Simulation summary

| Compound | Symmetry | System | Theory | Result |
|---|---|---|---|---|
| BiPt4Dy4Sb3 | P-43m, cubic | - | PET-OMat-S (machine-learned potential) | v_t (polycrystal) 2.096 km s⁻¹; Θ_D (elastic) 239.8 K |
| AgRu2 | P-6m2, hexagonal | - | PET-OMat-S (machine-learned potential) | average volume per atom 15 Å³/atom |
| Pb5Se4Te | I4/mmm, tetragonal | - | DFT-PBEsol | second-order elastic constant C44 16.17 GPa; Poisson's ratio ν_H in the Hill approximation 0.261; speed of sound (longitudinal, polycrystalline) 3.282 km s⁻¹; v_t (polycrystal) 1.866 km s⁻¹; Θ_D (elastic) 200.0 K |
| Co4AgTa | F-43m, cubic | - | optB86b-vdW | magnetic moment 0.5 Bohr magnetons per atom |
| Nb6Pt3Cu2Ni | C2/m | - | DFT-r2SCAN | density of electronic states g(E) within roughly 0.4 eV on either side of the Fermi level 0.656 states/eV per atom; ω_max(Γ) of the simulation cell 262.5 1/cm; mixing energy relative to Nb2PtNi and Nb2PtCu in the P4/mmm structure -1.941 meV atom⁻¹ |
| MoTa4 | R-3m, rhombohedral | [11-20] axis strained uniaxially by +2.25% | TPSS | density of electronic states g(E) within roughly 0.2 eV on either side of the Fermi level 1.077 states/eV per atom |
| Pd3NiNb4Ta4 | I4mm, tetragonal | - | DFT-HSE06 | theoretical band gap 0.0 eV |
| Rb5CsC2O6F2 | Pm, monoclinic | - | DFT-HSE06 | formation energy -2.0 eV/atom |
| diplatinum silicide | I4/mmm, tetragonal | [001] axis strained uniaxially by +1% | DFT-HSE06 | frequency of the lowest Γ-point optical mode (negative values denote imaginary frequencies) 133.5 1/cm |
| Zn7Rh2 | P-31m | - | DFT-r2SCAN | theoretical density 8.823 g/cc; mean nearest-neighbour distance 2.642 angstrom; cell parameter a 4.714 angstrom; length of lattice vector c 6.489 angstrom; ⟨d⟩ from the Zn site to its 12 NNs 2.703 angstrom |
| Al2ScYN4 | P2/m, monoclinic | under biaxial strain of +2.4% in the (001) plane | DFT-r2SCAN | cell parameter a 5.480 angstrom; cell parameter along the b axis 3.198 angstrom; length of lattice vector c 5.375 angstrom; theoretical density 4.577 g/cc; mean nearest-neighbour distance 2.171 angstrom; min. N–1NN distance 2.106 angstrom |
| Cd3Pt4Li | I4/mmm | - | DFT-HSE06 | average volume per atom 16 Å³/atom |